First-principles data

## CsRbAgInBr6 (F-43m)
PET-MAD-S 1.6 (machine-learned potential) results
formation energy from the elements: -1.47 eV per atom

## trigonal Al3NP2 (P3m1)
DFT (PBEsol) results
formation energy from the elements: -0.59 eV per atom

## monoclinic PtNiGeSi (P2_1/m)
DFT (PBEsol) results
formation energy from the elements: -0.55 eV per atom

## SiGe5N8 (Pm)
r2SCAN meta-GGA results
remark: doubtful: it includes the strain energy of another functional's geometry
formation energy from the elements: -0.34 eV per atom

## trigonal In3Al3N5P (P3m1)
DFT-LDA results
remark: doubtful: it includes the strain energy of another functional's geometry
formation energy from the elements: -0.82 eV per atom

## AuCuSn2 (P-31m)
DFT (PBEsol) results
formation energy from the elements: -0.14 eV per atom

## monoclinic W3NbS4Te4 (Pm)
DFT (PBEsol) results
remark: doubtful: it includes the strain energy of another functional's geometry
formation energy from the elements: -0.46 eV per atom

## orthorhombic Mg4SSeTe2 (Amm2)
r²SCAN+rVV10 results
remark: doubtful: it includes the strain energy of another functional's geometry
formation energy from the elements: -1.26 eV per atom

## orthorhombic Pb4SnSeTe4 (Imm2)
LAK results
remark: doubtful: it includes the strain energy of another functional's geometry
formation energy from the elements: -0.45 eV per atom

## monoclinic BaLaNi3O7 (Cm)
PBE+U results
formation energy from the elements: -1.89 eV per atom

## Zr2Nb3N5 (R-3m)
PET-MAD-S 1.6 (machine-learned potential) results
formation energy from the elements: -1.46 eV per atom

## Ga3InO6 (R3)
DFT (PBE) results
remark: doubtful: it includes the strain energy of another functional's geometry
formation energy from the elements: -1.66 eV per atom

## cubic CuCoAl2 (Fm-3m)
PET-OMat-S (machine-learned potential) results
formation energy from the elements: -0.37 eV per atom

## Pb3VN3 (Cmcm)
WC results
formation energy from the elements: 0.00 eV per atom

## monoclinic ordered Ta0.5Nb0.5C (Cm)
DFT (PBEsol) results
formation energy from the elements: -0.66 eV per atom

## SnSSe (P3m1)
DFT-LDA results
formation energy from the elements: -0.43 eV per atom